First-principles data

non-crystalline In–Ga–Zn oxide with [In]:[Ga]:[Zn] = 4:2:3, O atom (bonded to 3 In and 1 Ga at 2.12 to 2.29 Å), defect-free, melt-quenched sample 3 by LAK on r²SCAN geometries (remark: such values missed their lab check; a learned potential made the glass) → ¹⁷O QCC (C_Q) 2.07 MHz
the gas-phase dissociative ionization e⁻ + AlH2(OH) → AlH(OH)⁺ + H + 2 e⁻ by ωB97M-V//ωB97X-D3(BJ) (remark: not checked against measurements) → thermochemical threshold at 0 K 10.58 eV
4H-silicon carbide (P63mc, No. 186), substitutional Ag impurity at the Si site, at the h site of Si, total magnetic moment 2 μ_B for q = +1 and 3 μ_B for q = 0 by HSE (remark: such values missed their lab check) → relaxation energy in charge state +1, from the equilibrium geometry of charge state 0 0.20 eV, Huang–Rhys factor on the q = +1 potential energy surface, starting from the q = 0 structure 2.9, effective vibrational quantum ħΩ at charge +1 along the generalized coordinate Q between charge states +1 and 0 51 meV, relaxation energy in charge state 0, from the equilibrium geometry of charge state +1 0.21 eV, Huang–Rhys factor on the q = 0 potential energy surface, starting from the q = +1 structure 3.0, effective vibrational quantum ħΩ at charge 0 along the generalized coordinate Q between charge states +1 and 0 54 meV
O-site N dopant in a-InGaZnO4 (270 K/ps quench), parent site O, CN = 4: Ga (1.89 Å), Zn (2.04, 2.04, 2.10 Å) by HISS (remark: a learned potential made the glass; not checked against measurements, and a related check on crystals missed; one site in one model; may include the glass's own relaxation) → (+/−) defect level below the bottom of the conduction band 1.14 eV, (+/−) defect level above the top of the valence band 2.20 eV